## triclinic Pd₂Ni₂SnGe [P1̄]
hybrid DFT (HSE06) results
mean atomic volume: 14.6 Å³/atom

## monoclinic ScHf₂Zn₉ [C2/m]
DFT-PBEsol results
mean atomic volume: 15.5 Å³/atom